Computed values

Hf(MeCp)2Me(OMe) adsorbed on bare Ru(0001), coverage 0.63 × 10¹⁴ cm⁻², molecular state | r2SCAN+rVV10 (remark: partly dissociated, with a bond stretched by over 18%; at best metastable, as a reacted form is lower in r2SCAN+rVV10) | shortest bond from adsorbate Hf to surface Ru: 2.67 Å | shortest bond from adsorbate O to surface Ru: 2.17 Å | shortest bond from adsorbate H to surface Ru: 1.86 Å | largest change in Hf-C bond length on adsorption: 1.333 Å | largest change in C-H bond length on adsorption: 0.078 Å